Calculated properties

optB88-vdW run on (110) monoclinic indium germanate surface, 5.3 Å film (remark: doubtful: it includes the strain energy of another functional's geometry) finished: surface energy = 1.09 J/m²
DFT (LDA) run on CdZn4Se5 in I-4m2, (100) surface, 4.1 Å film (remark: doubtful: it includes the strain energy of another functional's geometry) finished: surface energy = 0.49 J/m²
PW91 run on (11-20) CdZnS2 surface in R3m, 5.9 Å film finished: surface energy = 0.47 J/m²
DFT-PBE run on (11-20) AlBAs2 surface in R3m, 3.7 Å film finished: surface energy = 0.41 J/m²
DFT (LDA) run on (100) W3Mo2 surface in C2/m, 6.4 Å film finished: surface energy = 3.93 J/m²
r2SCAN+rVV10 run on wurtzite AlN in P63mc, (10-10) surface, 13.5 Å film (remark: doubtful: it includes the strain energy of another functional's geometry) finished: surface energy = 2.62 J/m²
DFT-r2SCAN run on In2Ga2AlAs5 in R3m, (11-20) surface, 4.2 Å film (remark: doubtful: it includes the strain energy of another functional's geometry) finished: surface energy = 0.51 J/m²
PET-OMat-S (machine-learned potential) run on (001) alpha-cristobalite silica surface in P4_12_12, 8.8 Å film finished: surface energy = 1.91 J/m²; vs experimental value: SiO2 (amorphous, fused silica): mean surface energy = 0.3 J/m² (approximate, solid-vapour)
PBE+rVV10L run on (100) CdZn2S3 surface in I-4m2, 3.9 Å film (remark: doubtful: it includes the strain energy of another functional's geometry) finished: surface energy = 0.42 J/m²
vdW-DF-C09 run on (100) HZO surface in I-4m2, 8.0 Å film (remark: doubtful: it includes the strain energy of another functional's geometry) finished: surface energy = 1.22 J/m²
DFT-PBEsol run on (100) Co3NiCu2 surface in C2/m, 8.3 Å film (remark: doubtful: it includes the strain energy of another functional's geometry) finished: surface energy = 2.13 J/m²
DFT-PBEsol run on (100) PdNiSi2 surface in Pmn2_1, 5.1 Å film finished: surface energy = 1.72 J/m²
DFT-PBEsol run on (11-20) CuPt-ordered InGaP2 surface, 6.0 Å film finished: surface energy = 0.76 J/m²
PBE+D3 run on (010) monoclinic sodium hydroxide surface, 15.2 Å film (remark: doubtful: it includes the strain energy of another functional's geometry) finished: surface energy = 0.68 J/m²
DFT-r2SCAN run on (100) zirconium titanate surface in Pmn2_1, 3.9 Å film finished: surface energy = 0.49 J/m²
DFT-PBEsol run on LaYO3 in C2/m, (010) surface, 5.7 Å film finished: surface energy = 1.30 J/m²
PET-MAD-S 1.6+D3(BJ) (machine-learned potential) run on rhombohedral Al4C3 in R-3m, (11-20) surface, 6.7 Å film finished: surface energy = 2.20 J/m²
r2SCAN+rVV10 run on Al2Ge2O7 in C2/c, (001) surface, 13.7 Å film (remark: doubtful: it includes the strain energy of another functional's geometry) finished: surface energy = 1.57 J/m²
DFT-r2SCAN run on (11-20) CaCuP surface in P6_3/mmc, 6.0 Å film (remark: doubtful: it includes the strain energy of another functional's geometry) finished: surface energy = 1.29 J/m²
DFT (LDA) run on (010) HfTiGe2 surface in Amm2, 5.8 Å film (remark: doubtful: it includes the strain energy of another functional's geometry) finished: surface energy = 1.98 J/m²
DFT-PBE run on InBP2 in P3m1, (11-20) surface, 5.5 Å film finished: surface energy = 0.18 J/m²
PET-OMat-S (machine-learned potential) run on (110) Ba2CaOsO6 surface in Fm-3m, 11.9 Å film finished: surface energy = 0.88 J/m²
PET-OMat-S (machine-learned potential) run on In2Al3P4As in Imm2, (100) surface, 6.0 Å film finished: surface energy = 0.75 J/m²
DFT-r2SCAN run on (100) MgIn3 surface in I4/mmm, 9.2 Å film finished: surface energy = 0.52 J/m²
PBEsol+D3(BJ) run on (10-10) wurtzite gallium nitride surface in P6_3mc, 5.5 Å film (remark: doubtful: it includes the strain energy of another functional's geometry) finished: surface energy = 2.24 J/m²
DFT-PBE run on (10-10) Na2Pt surface in P6_3/mmc, 8.5 Å film (remark: doubtful: it includes the strain energy of another functional's geometry) finished: surface energy = 0.30 J/m²
DFT-r2SCAN run on (001) face-centered cubic gold surface, 8.3 Å film finished: surface energy = 1.05 J/m²; vs experimental value: Au (Fm-3m): mean surface energy = 1.39 J/m² (polycrystal)
DFT-PBE run on (110) TiNbGe4 surface in F222, 8.7 Å film finished: surface energy = 1.70 J/m²
DFT-PBEsol run on (010) ScCu3In2O6 surface in C2/m, 4.9 Å film finished: surface energy = 1.02 J/m²
DFT-PBE run on SnSiO4 in Cmmm, (010) surface, 13.0 Å film finished: surface energy = 1.03 J/m²
RPBE+D3 run on (110) tin disulfide surface in I-42d, 7.6 Å film (remark: doubtful: it includes the strain energy of another functional's geometry) finished: surface energy = 0.68 J/m²
PET-OMAD-S (machine-learned potential) run on (001) indium bismuthide surface in P4/nmm, 4.9 Å film finished: surface energy = 0.26 J/m²